Simulation summary

cubic Fr₂LiEuBr₆ (No. 225) by r2SCAN+rVV10 → net magnetic moment 0.00 μB/atom
Ce3BiTe2 (P-3m1) by r2SCAN+rVV10 → net magnetic moment 0.17 μB/atom
rhombohedral Ti₅V₈ (No. 166) by DFT-r2SCAN → net magnetic moment 0.29 μB/atom
monoclinic Rb₂TlNpS₄ (No. 10) by r2SCAN+rVV10 → net magnetic moment 0.00 μB/atom
monoclinic Sr₂Co(OH)₆ (No. 14) by r2SCAN+U → net magnetic moment 0.00 μB/atom
tetragonal Hf₂FeIr₂CuGa₂ (No. 115) by DFT-r2SCAN → net magnetic moment 0.00 μB/atom
KTl2UCl8 (P2/m) by r2SCAN+rVV10 → net magnetic moment 0.08 μB/atom
tetragonal LaFe₄Ge₆ (No. 121) by DFT-r2SCAN → net magnetic moment 0.00 μB/atom